Calculated properties

Li2NiTi4O4(PO4)4 in P-1 was studied in r2SCAN+U, where its cell volume per atom equals 11.1 Å³/atom.
Within r2SCAN+rVV10, K4Pd(PO4)2 in P-1 is found to have a ρ of 3.13 g/cm3, an energy above the convex hull of competing phases of 12 meV atom⁻¹ and an energy of cohesion of 4.75 eV per atom.
Within r2SCAN+rVV10 with independent particles and HSE06's gap, where absorption reaches 1 per μm, Ti3GeO8 in Cmmm (gap: HSE06, wavelength: 589, thickness: 500) (remark: 0.64 eV above the gap) is found to have an E(α = 1 μm⁻¹) of 3.79 eV.
Na2CdS2 in P3m1 was studied in HSE06, where its calculated smallest direct gap equals 2.01 eV and its calculated band gap with SOC equals 2.00 eV.
AgCuAl2S4 in I-42m was studied in r2SCAN+rVV10, where its formation energy equals -0.90 eV per atom.
The (210) surface plane of ScPtP in Pnma was studied in r2SCAN, where its E_vac − E_F equals 3.96 eV.
CdBe4Te5 in I-4m2 was studied in HSEsol, of the electrons alone, at long wavelengths, where its birefringence Δn equals 0.036 and its refr. index equals 2.648.
Ga2MoO6 in P4_2/mnm was studied in r2SCAN, harmonic, where its r2SCAN wavenumber of the lowest Γ-point optical phonon (negative when imaginary) equals 25 cm^-1, its highest Γ-point phonon frequency without LO-TO splitting (r2SCAN) equals 842 cm^-1, its softest cell-doubling zone-boundary phonon in r2SCAN (imaginary frequencies given as negative) equals 6 cm^-1, its r2SCAN most negative phonon frequency (0 if no imaginary modes) equals 0 cm^-1, its highest frequency in the r²SCAN phonon dispersion equals 842 cm^-1 and its centre of gravity of the r²SCAN vibrational density of states equals 381 cm^-1.
The (0001) surface of CdMn2Cl6 in P-31m was studied in r2SCAN+rVV10, where its ionization potential (IP) equals 6.93 eV.
LaPd3S4 in Pm-3n was studied in r2SCAN, where its r2SCAN logarithmically averaged phonon energy ħω_log equals 13.9 meV, its r2SCAN London penetration depth λ_L in the clean limit equals 96 nm, its ξ_clean (r²SCAN) equals 563 nm and its twice the first moment of the Eliashberg function α²F(ω) in r2SCAN equals 189 meV².
Within r2SCAN, the (021) surface of BiCu3O6 in Cmmm is found to have an E_vac − E_F of 5.60 eV.
SnS in Cmcm was studied in r2SCAN+rVV10, where its bulk modulus B_0 equals 22 GPa. In experiments on SnS (alpha), the bulk modulus is 36.6 GPa.
Y2Ni2Hg in Immm was studied in r2SCAN, at 300 K with vibrations, where its vibrationally corrected r²SCAN volume at 300 K equals 19.78 Å³/atom.
Within Boltzmann equation in r2SCAN+U, BaCu(SeO3)2 in C2/c (remark: without scattering by spins) is found to have a lattice thermal conductivity anisotropy κ_max/κ_min at 300 K (r2SCAN+U) of 2.37, a lowest directional κ_L at 300 K (r²SCAN+U) of 0.84 W/(m K) and a κ_l,avg (300 K, phonon BTE, r2SCAN+U) of 1.55 W/(m K).
Within HSE06, stannite Cu2CdSnS4 in I-42m is found to have a calculated bandgap of 1.07 eV. Experiment gives it a band gap of 1.38 eV (tetragonal).
Nb2MoB2 in P4/mbm was studied in r2SCAN, where its calculated bandgap equals 0.00 eV.